First-principles data

TaMoCoPt (Pmmm, no. 47); PBEsol; volume: 14 Å³/atom